First-principles data

We ran r2SCAN with HSE06 band edges + a hydrogenic model with r2SCAN's band mass on a Sn dopant on a B site in cubic boron monoarsenide in F-43m (best-case growth conditions for incorporation, μ_Sn = -0.16 eV and μ_B = -0.24 eV with the elemental standard states as zero) (remark: not converged with the cell's size; not checked against measurements) and found that its formation energy with Fermi level at valence band top (charge 0) is 4.56 eV.
We ran r2SCAN with HSE06 band edges on a Mo dopant on a Sc site in monoclinic Al7N8Sc in Cm (atomically ordered alloy, growth limit most favourable to defect formation, molybdenum and scandium chemical potentials of -0.07 and -3.33 eV, respectively, measured from the elements) (remark: the host itself is unstable; the chemical potentials are unsure; not checked against measurements) and found that its formation energy with Fermi level at valence band top (charge +2) is -3.93 eV, its formation energy with Fermi level at valence band top (charge +1) is -1.84 eV, its formation energy with Fermi level at valence band top (charge 0) is 2.25 eV, its formation energy with Fermi level at valence band top (charge -1) is 7.05 eV, its formation energy with Fermi level at valence band top (charge -2) is 12.03 eV and its formation energy with Fermi level in mid gap is 0.83 eV.
We ran r2SCAN with HSE06 band edges + a polaron self-interaction correction on interstitial N in zinc-blende GaAs in F-43m (in the growth that favours it most, with chemical potentials relative to the elements of -1.03 eV for N) (remark: a lower state may be missing; not checked against measurements) and found that its formation energy with Fermi level at valence band top (charge 0) is 3.90 eV and its formation energy with Fermi level in mid gap is 3.90 eV.
We ran r2SCAN with HSE06 band edges on a Ni interstitial in tetragonal GeSi3 in P-4m2 (ordered alloy, at the chemical-potential limit that minimizes the defect formation energy, μ_Ni = -1.05 eV referenced to the element) (remark: a lower state may be missing; the defect may not keep this charge in a larger cell; not checked against measurements) and found that its formation energy with Fermi level at valence band top (charge +2) is 2.43 eV, its formation energy with Fermi level at valence band top (charge +1) is 2.01 eV and its formation energy with Fermi level at valence band top (charge -1) is 3.30 eV.